{"formula": "Mn3Ni2O8", "sg": "C2/m", "xc": "r2SCAN", "calculated density [g/cm3]": 5.37, "ΔE vs. competing phases [meV/atom]": 34, "E_coh [eV atom⁻¹]": 4.98}
{"formula": "Nb4CoSiTe2Se2", "sg": "Ibam", "xc": "r2SCAN+rVV10", "calculated density [g/cm3]": 6.45, "ΔE vs. competing phases [meV/atom]": 102, "E_coh [eV atom⁻¹]": 5.41, "density of states at the Fermi energy [per eV per atom]": 0.16}